Computed values

AgCo2 in I4/mmm was studied in r2SCAN+SOC, where its calculated band gap equals 0.00 eV.
Within WC, Heusler Au2MnIn is found to have a DOS near EF (about ±0.2 eV) of 0.408 states/eV per atom, a mean Fermi speed of 8.175 10⁵ m/s, a spin polarisation in the vicinity of the Fermi level of -28.12 % and a max. atomic spin moment ms of 3.735 μB.
Rb2PdH6 in Fm-3m (-1% biaxial strain in the (001) plane) was studied in LDA+SOC (remark: doubtful), where its average electron effective mass equals 0.67 m_0.
La4WSe2S in Fmmm was studied in SevenNet-l3i5 (machine-learned potential), where its frequency of the lowest Γ-point optical mode (negative values denote imaginary frequencies) equals -27.99 1/cm.
Within PBEsol, LaSr5N4 in C2/m (+0.5% biaxial strain in the (100) plane) (remark: doubtful: the average over energy may be far from the value at the Fermi level itself, and can even change the other way) is found to have a DOS near EF (about ±0.2 eV) of 0.309 states/eV per atom.
Within PBE+U, Ba3Ta2CrO9 in C2/m is found to have a formation energy per atom of -3.28 eV/atom.
Within PET-MAD-S 1.6 (machine-learned potential), In2IrSr in Cmcm is found to have a volume of 24.3 A^3/atom.
InFeRuV in F-43m was studied in HSE06, where its GH equals 112.9 GPa, its E_VRH equals 289.1 GPa, its elastic constant C11 equals 356.1 GPa, its elastic constant C12 equals 151.4 GPa, its elastic constant C44 equals 120.5 GPa and its Voigt-Reuss-Hill Poisson ratio ν_VRH equals 0.281.